Crystal & Symmetry & Case & Method & Remark & Bulk modulus [GPa] \\
\hline
silver zinc niobium oxide AgZnNbO$_{4}$ & No. 5 & ordered C2 structure & MACE-MPA-0 (machine-learned potential) & - & 79 \\
titanium platinum sulfide Ti$_{2}$PtS$_{6}$ & No. 164 & in the unit cell of Hf$_{2}$PtS$_{6}$ & rev-vdW-DF2 & doubtful: a control may not isolate what it is meant to, or may not be quite as described & 24 \\
GaAl4BP6 & P3m1 & - & r2SCAN & - & 95 \\
cesium mercury gallium telluride CsHg$_{2}$GaTe$_{4}$ & No. 23 & - & r2SCAN & - & 13 \\
Co$_{2}$NiSn intermetallic & No. 123 & - & HSE06 & doubtful: it relaxed to a cell whose proportions differ from the given one's by over 8% & 137 \\
HfBi intermetallic & No. 198 & - & HSE06 & - & 105 \\
Ti$_{7}$W$_{5}$ intermetallic & No. 65 & - & PET-OMat-S (machine-learned potential) & - & 153 \\
AgCu$_{5}$ intermetallic & No. 10 & - & MACE-MPA-0 (machine-learned potential) & - & 121 \\